Simulation summary

Calculations on the reaction HCl(g) → HCl(surface, split or whole) on Si0.5Ge0.5(100)-(2×1), with one H on each dimer atom, after adsorbing 4.9 HCl per nm² (1.23 nm² cell) with rev-vdW-DF2//r²SCAN+rVV10 (remark: r2SCAN+rVV10 missed its lab check on metals; a rebuilt layer, which a real surface needn't reach; one random arrangement of the alloy) yield a mean energy change of the reaction on going from zero to this coverage of -0.83 eV and a mean differential reaction energy over the coverage step from 3.3 per nm² to this coverage of -0.85 eV.
Calculations on the reaction B-O-H* + SiCl4 → B-O-SiCl3* + HCl (next cycle's ligand exchange; following O-H* + BCl3 → O-BCl2* + HCl and then O-BCl2* + H2O → O-BCl(OH)* + HCl and then O-BCl(OH)* + H2O → O-B(OH)2* + HCl; the grafted B is bonded to one O of the surface) on α-cristobalite SiO2(101) with a single-silanol surface concentration of 4.9 × 10¹⁴ cm⁻² (1.63 nm² cell) with RPBE//r²SCAN+rVV10 (remark: not checked against measurements) yield a reactant Ead (negative for exothermic adsorption) of 0.29 eV, a ΔE_rxn (separated reactants → separated products) of 0.13 eV, a reaction energy from separated reactants to separated products at the most favorable site found of 0.27 eV, a ΔE (separated reactants → adsorbed products, before desorption) of 0.10 eV and a desorption energy E_des of the gaseous product of 0.03 eV.
With r2SCAN meta-GGA, we obtain for Mg in solid solution in zirconium in P6_3/mmc (remark: this method missed its lab check on differences between solutes) an equilibrium activation energy for diffusion by the vacancy mechanism, relative to its most stable site of 3.08 eV.
Calculations on Hf on La's site in hexagonal La2O3 in P-3m1 (net spin 1 μB at charge 0 and 0 μB at charge -1, in a metastable form at charge 0) with DD-r²SCAN (remark: one charge is never the lowest (negative U); such values missed their lab check) yield a vertical optical ionization energy, electron to the conduction band, initial charge state -1 of 1.49 eV.
With LDA on r²SCAN+rVV10 geometries, we obtain for polar o-phase (Pca21) Hf0.5Zr0.5O2(001) with RuAl(110) top and bottom contacts shorted together (8 cation planes thick, ordered alloy, CsCl-type RuAl strained to fit the film, abrupt single-domain model, polarization counted from cubic fluorite, with 1/2 O removed and 1/2 N added for each outermost cation at its top interface, at the bottom electrode) (remark: the same calculation in r2SCAN+rVV10 missed its lab check; includes any change in the interface's bonding) a Φn(P away from electrode) − Φn(P toward electrode) of -0.03 eV.
With r²SCAN+rVV10, we obtain for N-covered Ag(111) at a coverage of 6.9 N atoms/nm², starting from the clean surface (0.86 nm² cell) (remark: a rebuilt layer, which a real surface needn't reach; from a provisional projection) an average per-bond N–Ag ICOHP of introduced nitrogen (coordinated by 6 Ag, at least one exceeding its height by more than 0.6 Å) of -1.96 eV and a mean ICOBI per N–Ag bond for added N coordinated to 6 Ag and lying more than 0.6 Å below at least one of them of 0.26.
Calculations on Zn on Hf's site near the interface of amorphous HfO2 on amorphous In3GaZn2O8 (0.1 Å into the amorphous In3GaZn2O8 from interface 1, at a site bonded to 6 O) with r2SCAN meta-GGA (remark: one site in one model; shallow levels aren't counted) yield an energetically favored charge state with the Fermi level at the top of the valence band of amorphous In3GaZn2O8 of 0.00 e and a defect charge state with the Fermi level at the conduction band edge of amorphous In3GaZn2O8 of -2 e.
With r²SCAN with semicore states, we obtain for a Ga atom (bonded to 4 O at 1.82 to 1.86 Å) in amorphous In-Ga mixed oxide with a molar In-to-Ga ratio of 1:2 (defect-free, quenched sample 6) (remark: such values missed their lab check; a learned potential made the glass) a C_Q (e²qQ/h) of ⁷¹Ga of -10.9 MHz.
Calculations on a Ti-on-Al substitution in aluminum arsenide (net spin 0 μB at charge +1 and 1 μB at charge 0) with HISS (remark: this method missed its lab check) yield a (+1/0) level relative to the valence band maximum of 0.47 eV and a (+1/0) level's depth below the conduction band minimum of 1.91 eV.
With PBEsol + Landauer transport, we obtain for Mn on the Si site at the Σ3 (112)[1-10] symmetric tilt GB in CaF₂-type CoSi2 (0.96 solute atoms per nm²) (remark: the same calculation in r2SCAN missed its lab check on pure metals' clean boundaries; what a magnetic solute adds depends strongly on the functional; may not be converged) a specific resistance, ↑ spin channel only of 3.27 fΩ m² and a spin-down RA product of 3.63 fΩ m².
With a collision-limit estimate on ωB97M(2)//PBE0-D3(BJ), we obtain for the gas-phase reaction Cu(acac)(PH3) → Cu(acac) + PH3 (acac: acetylacetonato) (remark: not checked against measurements) a log₁₀ of the upper-bound high-pressure-limit rate coefficient in s⁻¹ at 200 °C of 0.8, a log₁₀ of the upper-bound high-pressure-limit rate coefficient in s⁻¹ at 300 °C of 3.7 and a log₁₀ of the upper-bound high-pressure-limit rate coefficient in s⁻¹ at 400 °C of 5.7.
With transition-state theory on PBEsol with r²SCAN+rVV10's prefactor, we obtain for a single W adatom on the Mo_0.75Pd_0.25 top layer of Mo(110) (remark: not checked against measurements; the added element's arrangement is assumed; the prefactor is assumed, and may be tenfold off) an exchange frequency per pathway with a surface atom at 25 °C of 0.00040 s⁻¹, an exchange frequency per pathway with a surface atom at 100 °C of 0.56 s⁻¹, an exchange frequency per pathway with a surface atom at 250 °C of 2100 s⁻¹ and an exchange frequency per pathway with a surface atom at 400 °C of 210000 s⁻¹.
Calculations on a B–S defect pair (B_C–S_C) in 4H-silicon carbide in P6_3mc (in its lowest form at each charge) with HSE06 hybrid DFT (remark: not checked against measurements) yield a V_rel (q = -1, EF = VBM) of 16.0 Å³, a relaxation volume of the defect with charge -1, electron chemical potential at the CBM of 15.6 Å³, a change in formation energy per unit tensile biaxial strain in the (001) plane for charge state -1 with the Fermi level at the valence band maximum of -416 meV/%, a lowest slope of formation energy vs. tensile strain among defect orientations, uniaxial stress along [100], charge -1, Fermi level at the valence band maximum of -179 meV/% and a max ∂E_form/∂ε for [100] uniaxial stress, tension positive, maximum taken over orientations, charge state q = -1, εF = VBM of -137 meV/%.
With r²SCAN+rVV10, we obtain for the reaction Sn(NMe2)4 → Sn(NMe2)3* + NMe2* (dissociative adsorption) on bare Ge(100) surface with buckled (asymmetric) dimers ordered p(2×2) (1.28 nm² cell) a change in zero-point energy from the separated reactants to the product of 0.02 eV.
With transition-state theory on HSE06//r²SCAN+rVV10 with r²SCAN+rVV10's prefactor, we obtain for a single Al adatom on monolayer h-BN under 1.5% of biaxial tension (remark: the same calculation in r2SCAN+rVV10 missed its lab check on barriers; only a scale, as the barrier is under 3 kT) a rate constant k_hop(25 °C) per path, easiest direction of 1.5e+12 s⁻¹, a rate constant k_hop(100 °C) per path, easiest direction of 1.7e+12 s⁻¹, a rate constant k_hop(250 °C) per path, easiest direction of 2e+12 s⁻¹ and a rate constant k_hop(400 °C) per path, easiest direction of 2.1e+12 s⁻¹.
Calculations on a H–H defect pair (H_i–H_i) in α-tin monoxide (charge +2, C1 symmetry, local vibrational mode: the 2nd highest of 6, mainly a stretch of O-H) with r2SCAN meta-GGA (remark: the structure may be metastable in r2SCAN; the neighbours' giving way would lower it by roughly 2%) yield a 1D anharmonic fundamental frequency along this mode of 2954 cm-1, a first overtone ν02 (anharmonic) of 5578 cm-1, a ν_anh(0→1) with D replacing H of 2213 cm-1, a hydrogen-to-deuterium ratio of anharmonic vibrational wavenumbers of 1.335 and a relative anharmonic shift from the harmonic wavenumber of -9.0 %.
Calculations on a neutral Sn atom on Si's site in clean Si(001)-(2×1) surface with As as the topmost atomic layer (2.36 nm² cell) with HSE06-D3(BJ)//r²SCAN+rVV10 (remark: r2SCAN+rVV10 missed its lab check) yield a segregation energy to the 2nd atomic layer from the 9th (negative = energetically favored) of -0.47 eV, a layer-9-to-layer-3 segregation energy, inter-row position, negative values favour segregation of -0.39 eV, an E(layer 4, between dimer rows) − E(layer 9) of -0.28 eV, a segregation energy from layer 9 to layer 4 (beneath a dimer row), negative if favorable of 0.23 eV and an energy change on moving the atom from the ninth to the sixth layer of -0.01 eV.
With r2SCAN meta-GGA, we obtain for an O atom (bonded to 1 In, 1 Ga and 1 Zn; 3.39 Å from the defect) at interstitial H (charge -1; as a hydroxyl; nearest metals Ga at 2.4 Å, Ga at 2.4 Å, Ga at 2.5 Å, In at 2.6 Å and Ga at 2.8 Å) in a-InGaZnO (In:Ga:Zn = 1:4:1) (remark: not checked against measurements; a learned potential made the glass; metals trap two of the electrons, and in HSE06 such forms are almost never as stable as charge +1; includes a lasting rearrangement of the glass; without the cell's charged background, about 0.2 eV higher per unit of positive charge; with the core hole its sign may differ) an initial-state chemical shift of the O 1s binding energy from its mean in the defect-free film of -0.46 eV and an initial-state chemical shift of the O 1s XPS binding energy from the same atom's defect-free value of 0.03 eV.
With dielectric-dependent range-separated hybrid r²SCAN, we obtain for Ca adatom on a freestanding 2H-WS2 monolayer (remark: such values missed their lab check) a (+2/+1) level relative to the valence band maximum of 0.94 eV, a (+2/+1) level's depth below the conduction band minimum of 1.99 eV and an ε(+2/+1) vs. vacuum of -5.49 eV.
Calculations on the reaction Si-H + H2S → Si-SH + H2 of one molecule with one Si-H bond in hydrogenated amorphous silicon carbide (SiC:H) with 42% H (modelled as Si40C44H60) (at one 1.5 Å bond picked for a low transition state, with the attacked Si bonded to 1 H and 3 C, and the leaving H to 1 Si) with transition-state theory on r²SCAN+rVV10 (remark: not checked against measurements; the glass is a bond-switching model; no tunnelling or back reaction) yield a log10 of the pre-exponential factor in s⁻¹ at 900 °C, including the zero-point contribution of 13.1.
With HSE06 on r²SCAN geometries, we obtain for an O atom (bonded to 1 Ga and 3 Zn; 2.76 Å from the defect) at interstitial H (charge -1; as H on metal; nearest metals Zn at 1.7 Å, Zn at 1.7 Å, Zn at 2.8 Å, Zn at 3.1 Å and Ga at 3.2 Å) in amorphous Ga-Zn mixed oxide with a molar Ga-to-Zn ratio of 1:1 (remark: such values missed their lab check; a learned potential made the glass; usually not the lowest form at this charge) a nuclear quadrupole coupling constant C_Q of ¹⁷O of 3.23 MHz.
With r²SCAN ΔSCF on r²SCAN+rVV10 geometries, we obtain for an N atom (in C6H16HfN2; bonded to 2 C and Hf) of the adsorbed product of the step O-H* + O-Hf(NEtMe)3* → (O)2Hf(NEtMe)2* + HNEtMe (earlier: Hf(NEtMe)4 binds at O-H and loses NEtMe as HNEtMe) on OH-terminated m-ZrO2(001) (7.5 bridging OH nm⁻²) (coverage 0.93 per nm²) (remark: not checked against measurements; the product may have lower forms) a N 1s core-electron binding energy (CEBE) relative to that of N with 2 C and one Hf as bonded neighbors in the free TEMAH molecule of -0.18 eV, an initial-state term ΔE_init of the N 1s binding-energy shift from N with 2 C and one Hf as nearest neighbours in Hf(NEtMe)4 vapour of 0.59 eV and a relaxation contribution to the N 1s chemical shift, referenced to N bonded to 2 C and one Hf in the free Hf(NEtMe)4 molecule of -0.77 eV.
Calculations on an O vacancy near the interface of amorphous HfO2 on amorphous Al2O3 (5.5 Å into the amorphous HfO2 from interface 1) with TASK (remark: one site in one model; a metastable level in HSE06; the same calculation in HSE06 missed its lab check) yield an E(+1/0) − EV, with EV of amorphous HfO2 of 3.79 eV.
With RPBE, we obtain for an adsorbed Ag monomer at a type-B step (triangular microfacet) on Pd(111) (remark: the same calculation in r2SCAN+rVV10 missed its lab check on barriers; the slab's magnetism may be an artefact) an energy barrier for adatom hops across the upper terrace of 0.068 eV, a hop barrier for an adatom attached at the step's foot, moving along the step of 0.291 eV, a step-down diffusion barrier via the hopping mechanism, relative to the upper-edge site of 0.394 eV, an ESB for a descending hop (descent transition state relative to terrace transition state) of 0.350 eV, a step-down diffusion barrier via atomic exchange, relative to the upper-edge site of 0.429 eV and a Schwoebel barrier for exchange at the step edge (descent saddle less terrace saddle) of 0.384 eV.
With r2SCAN meta-GGA, we obtain for an O atom (bonded to 2 In and 2 Zn; to 2 In and 3 Zn without the defect; 4.00 Å from the defect) at an O vacancy with one H 2.6 Å away (charge -1; as H on metal; the missing O was bonded to 2 In and 1 Zn; the metals nearest to the vacant site are Zn at 1.7 Å, In at 1.7 Å, In at 1.9 Å, In at 3.2 Å and Zn at 3.7 Å) in amorphous In-Zn mixed oxide with a molar In-to-Zn ratio of 1:2 (remark: not checked against measurements; a learned potential made the glass; metals trap two of the electrons, and in HSE06 such forms are almost never as stable as charge +1; without the cell's charged background, about 0.2 eV higher per unit of positive charge; with the core hole its sign may differ) an initial-state chemical shift of the O 1s binding energy from its mean in the defect-free film of -0.16 eV and an initial-state chemical shift of the O 1s XPS binding energy from the same atom's defect-free value of -0.05 eV.
With r2SCAN meta-GGA, we obtain for a Zn atom (neighbours O at 1.95, 1.97 and 2.02 Å; nearest metal Zn at 2.59 Å; 1.95 Å from the defect) with the most spin in its sphere at an O vacancy holding one H (charge 0; as H on metal; the missing O was bonded to 1 Ga and 3 Zn; nearest metals Zn at 1.7 Å, Zn at 2.0 Å, Zn at 2.1 Å, Ga at 2.2 Å and Zn at 3.3 Å) in amorphous Ga-Zn mixed oxide with a molar Ga-to-Zn ratio of 1:2 (remark: a learned potential made the glass; this form is never the stable one in HSE06) a s-projected atomic spin population (PAW sphere) of 0.067 electrons, a p-electron spin moment of the atom within its PAW sphere of 0.056 electrons and a l = 2 spin population in the atom's PAW augmentation sphere of 0.001 electrons.
Calculations on gaseous LaO(OH) (name: hydroxooxolanthanum) with binary-encounter-Bethe (BEB) theory on G0W0 levels//ωB97X-D3(BJ) (remark: not checked against measurements) yield a peak electron-impact TICS of 11.0 Å² and an energy of the electron-impact ionisation cross-section maximum of 76 eV.
With r²SCAN+rVV10, we obtain for a loss peak (mostly the O-H stretch of OH bonded to Ga and In) in the infrared difference spectrum (after less before, reacting groups only, field normal to the surface, 20 cm-1 line width) of the step O-H* + Si(OEt)4 → O-Si(OEt)3* + EtOH on OH-terminated amorphous InGaZnO4 (6.9 OH nm⁻²) (1.2 nm² cell) (remark: not checked against measurements; one small patch, and a learned potential made the glass; the product may have lower forms) a loss of infrared intensity per cell, expressed as that of a single line of equal height of 13 km/mol.
With r²SCAN-D4/SMD//B3LYP-D4 with 12 explicit outer waters, we obtain for the aqueous equilibrium [Hf(OH)2(H2O)6]²⁺ + C2H4O3 ⇌ [Hf(C2H2O3)(H2O)6]²⁺ + 2 H2O (ligand, in any protonation state: glycolate) (remark: not checked against measurements, and ωB97M-V/SMD's mean absolute error on binding constants is 2.5 log units) a decimal logarithm of the equilibrium constant K at 25 °C of 7.2.
With HSE06 hybrid DFT, we obtain for an In–Mg defect pair (In_Hf–Mg_Hf) in monoclinic hafnium oxide (in its lowest form at each charge) (remark: not checked against measurements) a V_rel (q = -1, EF = VBM) of 2.3 Å³, a relaxation volume of the defect with charge -1, electron chemical potential at the CBM of 2.2 Å³, a change in formation energy per unit tensile biaxial strain in the (001) plane for charge state -1 with the Fermi level at the valence band maximum of -61 meV/% and a formation energy strain slope, uniaxial tension ∥ [100], q = -1, EF − E_VBM = 0 of -80 meV/%.
Calculations on a Ca–Zr defect pair (Ca_Al–Zr_Al) in corundum (alumina) (in its lowest form at each charge) with HSE06 hybrid DFT (remark: the supercell may bias an open shell's anisotropy; not checked against measurements) yield a change in formation energy per unit tensile biaxial strain in the (001) plane for charge state +1 with the Fermi level at the valence band maximum of -578 meV/%, a lowest slope of formation energy vs. tensile strain among defect orientations, uniaxial stress along [100], charge +1, Fermi level at the valence band maximum of -233 meV/% and a max ∂E_form/∂ε for [100] uniaxial stress, tension positive, maximum taken over orientations, charge state q = +1, εF = VBM of -184 meV/%.
With r²SCAN+rVV10//rev-vdW-DF2, we obtain for the reaction Cu(dmap)2* + H* → Cu(dmap)* + Hdmap* on Al-terminated θ-CuAl2(001) (Hdmap: 1-dimethylamino-2-propanol, dmap: 1-dimethylamino-2-propoxide) (remark: this method puts whole depositions too far uphill; a bond is so stretched that an adsorbate may be little more than its pieces) a ΔE_rxn (species adsorbed separately) of 0.24 eV.